First-principles data

Ge–Sn bond cleavage in GeF3-SnH3 (a cluster model of GeSn) by HF in aqueous solution, microsolvated by 3 extra waters, 1 mol/L etchant, associative route
functional: r2SCAN-D4/SMD//B3LYP-D4
remark: this method missed its lab check; in ωB97M-V/SMD it lies below a neighboring minimum, so is no barrier from that side
relative Gibbs energy of TS4 (hydrogen transfer, 25 °C, separated reactants taken as zero): 142.1 kJ/mol
free energy ΔG at 25 °C of transition state 5 (transfer of hydrogen) relative to the free reactants: 137.9 kJ/mol

CHC adsorbed on Co/Si-terminated CoSi(100) precovered with 13.7 Si per nm², 1.17 nm² cell
functional: rev-vdW-DF2
sum of net atomic Bader charges over the adsorbate: -2.05 e
work function change upon adsorption, ΔΦ: -0.05 eV
ω_max of the adsorbate (harmonic): 2976 cm-1

ZrHfO4 (space group Pc), Hf-site Al, polar orthorhombic phase, Hf and Zr in alternate (001) planes, charge 0, spin 1/2, about C1 symmetry, nucleus: O with 1 Hf at 2.02 Å and 2 Zr at 2.02 to 2.12 Å, 2.81 Å from the atom with the most spin
functional: r2SCAN on HSE06 geometries
remark: a lower, rearranged state exists; in a test radical the isotropic part was over 25% off the all-electron value
isotropic ¹⁷O hyperfine constant A_iso: -3.51 MHz
uniaxial hyperfine constant b of the oxygen-17 nucleus (A∥ = a + 2b): -3.16 MHz

Ga-Zn-O in the amorphous phase (Ga:Zn at. ratio 5:1), O atom (bonded to 2 Ga and 1 Zn; 3.55 Å from the defect) at interstitial H (charge -1; as H on metal; nearest metals Ga at 1.5 Å, Ga at 1.8 Å, Ga at 3.0 Å, Ga at 3.1 Å and Ga at 3.2 Å)
functional: r2SCAN
remark: such values missed their lab check; a learned potential made the glass; usually not the lowest form at this charge
C_Q (e²qQ/h) of ¹⁷O: 5.20 MHz
electric field gradient asymmetry parameter: 0.50

Ti-site-substituted BaTiO3 in the perovskite structure (7 Hf per 8 f.u.), one quasi-random cell, stress-free, space group Pm-3m, pseudocubic axes a ≤ b ≤ c, single domain at 0 K and fixed strain
functional: r2SCAN+rVV10 with PBEsol's Born charges and ε∞
remark: this method missed its lab check
orientationally averaged static dielectric constant: 109
static κ along the a axis: 109
b-axis static dielectric constant: 109
c-axis static dielectric constant: 109

In-Ga-O in the amorphous phase (In:Ga at. ratio 1:2), O atom (bonded to 1 In and 2 Ga; 1.74 Å from the defect) at interstitial H (charge -1; as a hydroxyl; nearest metals Ga at 2.3 Å, Ga at 2.6 Å, Ga at 2.7 Å, In at 2.8 Å and Ga at 3.1 Å)
functional: r2SCAN
remark: not checked against measurements; a learned potential made the glass; metals trap two of the electrons, and in HSE06 such forms are almost never as stable as charge +1; includes a lasting rearrangement of the glass; without the cell's charged background, about 0.2 eV higher per unit of positive charge; with the core hole its sign may differ
initial-state O 1s core-level binding energy shift relative to the O average in the defect-free film: 0.49 eV
change in the atom's initial-state O 1s binding energy on introducing the defect: 0.47 eV

Zr–O bond cleavage in Zr(OH)3-OZr(OH)3 (a cluster model of ZrO2) by H3PO4 in aqueous solution, microsolvated by 3 extra waters, 1 mol/L etchant, metal binds the entering ligand first
functional: B3LYP-D4/C-PCM
remark: this method missed its lab check; the metal has fewer neighbors than in many solids, so may react far more easily than its film; the metal may hold too few waters; ωB97M-V's barriers on metals are below measured ones; forms with a further bridge, which can be much lower, were left out
Gibbs free energy rise ΔG (25 °C, between the two barrier-defining points of ωB97M-V): 56.6 kJ/mol

the gas-phase dissociation Hf(NH2)2(NMe2) → Hf(NH2)2 + NMe2
functional: PBE0-D3(BJ)//ωB97X-D3(BJ)
remark: not checked against measurements; the spin-orbit correction may lower a closed shell slightly too much
0 K bond dissociation energy: 3.85 eV